DFT results

When Ba₂Zr₃Ir₇Pt₂Al₅ (No. 38) is calculated with r2SCAN, the density is 11.55 g/cm³, the cohesive energy is 6.23 eV/atom and the states at Fermi level is 0.346 per eV per atom.

We ran r2SCAN, against HSE06's band edges on an interstitial H atom (Hᵢ) in Al₄C₂SeS (No. 82) and found that its defect's donor level, below the conduction-band bottom is 0.41 eV, its defect's deepest level, from the nearer band edge is 0.41 eV, its defect's acceptor level, above the valence-band top is 1.88 eV and its formation energy of interstitial H⁺ at the valence-band top is -0.25 eV.